Task: estimate the SCAN result for a sheet of ScGe2SbS5 (+1.5% biaxial strain in its plane) (remark: doubtful).
Answer: VBM depth below vacuum 6.75 eV

Q: What does DFT-PBEsol give for a two-dimensional (2D) nanosheet of tantalum disulfide (TaS₂) (biaxial strain ε_∥ = -2.4%)?
A: The average nearest-neighbour interatomic distance is 2.442 angstrom, the geometric thickness (center to center of the outermost atoms) is 3.169 angstrom, the d_min(S–first shell) is 2.442 angstrom and the longest S bond length in the first coordination shell is 2.442 angstrom.

Task: estimate the DFT-PBEsol result for Lu2CoGa8 [P4/mmm].
Answer: average DOS within approximately ±0.4 eV of the Fermi level 0.355 states/eV per atom

Q: What does PET-OMat-S (machine-learned potential) give for L12 YAl3 [Pm-3m]?
A: The longitudinal wave velocity of the polycrystalline aggregate is 6.327 km/s, the polycrystalline transverse sound velocity is 3.900 km/s and the Θ_D (elastic) is 476.8 K.

Task: estimate the PBE+D3(BJ) result for BiSbTe₃ [P2₁/m] (biaxial ε_∥ = +1%, (001) plane).
Answer: volume per atom 33.2 Å3/atom

Task: estimate the DFT (r2SCAN) result for ordered NaTa₀.₅Nb₀.₅O₃ [P4/mmm].
Answer: polycrystalline shear modulus in the Voigt-Reuss-Hill approximation 116.9 GPa, VRH Young's modulus 294.9 GPa, single-crystal elastic constant C11 463.3 GPa, single-crystal elastic constant C12 77.72 GPa and single-crystal elastic constant C13 77.67 GPa

Task: estimate the PET-OMAD-S (machine-learned potential) result for ordered Ta₀.₅Nb₀.₅Bi [Pc].
Answer: polycrystalline shear modulus in the Voigt-Reuss-Hill approximation 42.61 GPa, VRH Young's modulus 114.1 GPa, Poisson's ratio ν_H in the Hill approximation 0.339, longitudinal wave velocity of the polycrystalline aggregate 3.690 km/s, polycrystalline transverse sound velocity 1.824 km/s and Θ_D (elastic) 216.2 K

Q: What does PET-OMat-S (machine-learned potential) give for NaLiW2O4 [C2/m] (+4.5% uniaxial strain along [010], other dimensions held)?
A: The elastic strain energy is 5.236 meV/atom and the stress along the uniaxial loading direction (positive for tension) is 2.479 GPa.